Calculated properties

crystal	case	theory	remark	l = 0 component of the spin population in the atom's PAW augmentation sphere [electrons]	p-orbital spin population in the atom's PAW sphere [electrons]	atomic d spin population ρ$_{d}$ within the PAW radius [electrons]
amorphous-phase InGaZnO$_{4}$	Zn atom (neighbours O at 1.95, 2.00, 2.00 and 2.08 Å; nearest metal In at 2.97 Å; 2.24 Å from the defect) at an O vacancy (charge +1; the missing O was bonded to 2 In, 1 Ga and 1 Zn; nearest metals Zn at 2.2 Å, In at 2.3 Å, In at 2.3 Å, Ga at 2.5 Å and Zn at 3.3 Å)	LAK on r2SCAN geometries	a learned potential made the glass; the structure isn't a minimum in HSE06; it may ionize in a larger cell; this form is never the stable one in HSE06	0.005	0.007	0.013